| crystal | case | method | remark | result |
|---|---|---|---|---|
| AB-type thermal ALD process for Ir on Ir(111) (A = Ir(C2H4)2Cp, B = (CH3)2NNH2) | doses: 10 Pa for 2 s then 100 Pa for 10 s, with 5 s purges | a mean-field microkinetic model on optB88-vdW//rev-vdW-DF2 (worse than guessing on published processes) | this model missed its lab check; the model has no sink for the precursor's carbon, so any that stays limits growth; no growth of Ir, with solid C favoured; that may be false, as this functional puts deposition too far uphill | net Ir GPC at 100 °C 0.00 atoms/nm²; net Ir GPC at 200 °C 0.00 atoms/nm²; net Ir GPC at 300 °C 0.00 atoms/nm²; net Ir GPC at 400 °C 0.020 atoms/nm² |
| thermal ALD of IrSi on Si-terminated IrSi(011) (axes b < a < c) from Ir(acac)3, then SiH4, then H2 | doses: 10 Pa for 2 s then 100 Pa for 10 s then 100 Pa for 10 s, with 5 s purges, acac: acetylacetonate | a mean-field microkinetic model on rev-vdW-DF2 (worse than guessing on published processes) | this model missed its lab check; growth from the precursor alone may be false; the model has no sink for the precursor's carbon, so any that stays limits growth; no growth of IrSi, with solid SiO2 favoured; that may be false, as this functional puts deposition too far uphill | net Ir GPC at 200 °C 0.060 atoms/nm²; net Si GPC at 200 °C 0.099 atoms/nm² |